Calculated properties

compound, space group, system, method, remark, result
Cu2SnSb, R3m, -, DFT (r2SCAN), -, volume 20 Å³/atom
MgCdS2, P-4m2, -2.4% (001) biaxial strain, DFT (PBEsol), -, volume 23 Å³/atom
CsCl3, R-3m, -, hybrid DFT (HSE06), -, electron effective mass 0.99 m_e
HfTi3Al2, P-3m1, -, MACE-MPA-0 (machine-learned potential), -, volume 17 Å³/atom
BaB2SiTe6, P1, -, hybrid DFT (HSE06), -, volume 29 Å³/atom
EuMn2Sb2, P3m1, -, vdW-DF2, -, calculated band-gap energy 0.0 eV
In2BiP, P-4m2, -, SCAN0, doubtful: it includes the strain energy of another functional's geometry, energy relative to the composition-weighted average of InP and InBi in their F-43m forms 93.57 meV atom⁻¹
Al2GeSe, I-42d, -, DFT (r2SCAN), without LO-TO splitting, highest-frequency Γ mode without LO–TO splitting 395 1/cm
Fr4ClBr3, Pm-3m, -, DFT (PBEsol), -, ν (Hill average) 0.312; polycrystalline longitudinal sound velocity 1.991 km/s; isotropic aggregate V_S 1.040 km/s; Debye characteristic temperature from elastic data 95.30 K
Mg3Hg2ZnSe6, P3m1, -, DSH, -, calculated band-gap energy 1.5 eV
BeZnS2, Pmn21, -, DFT (r2SCAN), -, density 3.411 g/cc; mean nearest-neighbor separation 2.156 Å; unit cell dimension a 3.614 Å; cell parameter along the b axis 7.279 Å; unit-cell parameter c 5.126 Å; closest interatomic contact involving zinc 2.303 Å
BeCdZn2Te4, P-4m2, -, mTASK, -, electron effective mass 0.18 m_e